formula; space group; system; functional; volume per atom [Å3/atom]
Sc2CaHfO6; R-3; at 3 GPa; PET-OMat-S (machine-learned potential); 13.3
LiCu7O4; P2/m; -; MACE-MPA-0+D3(BJ) (machine-learned potential); 12.7